DFT results

Task: estimate the PBE+U result for GdOF (gadolinium oxyfluoride) (Fddd).
Answer: magnetic moment per atom 0.0 μ_B/atom

Q: What does hybrid DFT (HSE06) give for hexagonal cesium chromium trichloride (P6_3/mmc) (moments aligned ferromagnetically)?
A: The magnetic moment per atom is 0.8 μ_B/atom.

Q: What does DFT (LDA) give for Ag2MnSnS4 (I-42m)?
A: The magnetic moment per atom is 0.6 μ_B/atom.

Q: What does DFT (r2SCAN) give for CoPtPdZn (Pmm2) ((100) biaxial strain, ε = +2%)?
A: The magnetic moment per atom is 0.6 μ_B/atom.

Q: What does DFT (PBE) give for Sc2Fe2In (P4/mbm)?
A: The magnetic moment per atom is 0.7 μ_B/atom.

Q: What does RPBE give for AuCuFe2As2 (P-4m2)?
A: The magnetic moment per atom is 0.8 μ_B/atom.

Task: estimate the PBE+D3(BJ) result for FeTaS4 (P-6m2).
Answer: magnetic moment per atom 0.2 μ_B/atom

Q: What does HSEsol give for CaCr4S8 (R-3m) (moments aligned ferromagnetically)?
A: The magnetic moment per atom is 0.8 μ_B/atom.

Q: What does PBE+U give for SrCo4O7 (C2/c)?
A: The magnetic moment per atom is 0.0 μ_B/atom.

Q: What does DFT (PBEsol) give for MnPtAgSn (F-43m) (cell parameters taken from MnPtAgGe)?
A: The magnetic moment per atom is 1.0 μ_B/atom.

Q: What does DFT (PBE) give for Hf5MnBi2 (I4/mcm)?
A: The magnetic moment per atom is 0.0 μ_B/atom.

Task: estimate the DFT (LDA) result for RhCo (R-3m).
Answer: magnetic moment per atom 0.0 μ_B/atom

Task: estimate the DFT (LDA) result for CuPF4 (Cmmm) (pressurized to 12 GPa).
Answer: magnetic moment per atom 0.0 μ_B/atom

Q: What does hybrid DFT (HSE06) give for NbVO4 (Cmmm)?
A: The magnetic moment per atom is 0.3 μ_B/atom.

Q: What does PW91 give for spinel cobalt rhodite (pressurized to 6 GPa)?
A: The magnetic moment per atom is 0.4 μ_B/atom.

Q: What does DFT (PBEsol) give for FeCoNi2 (Pmm2) ((010) biaxial strain, ε = +1.6%)?
A: The magnetic moment per atom is 1.4 μ_B/atom.